| Crystal | Case | Functional | Remark | Closest Cl–Pd contact distance to the surface [Å] | Longest Cl–Pd(surf) bond length [Å] | Height relative to the topmost heavy atom of the surface before adsorption [Å] |
|---|---|---|---|---|---|---|
| bare Pd(111) | Cl atom (bonded to 3 Pd of the surface) of reacted ClF3 (split into Cl (on Pd) and 3 × F (on Pd)), coverage 0.95 per nm² | r2SCAN+rVV10 | other products may be lower | 2.40 | 2.43 | 1.8 |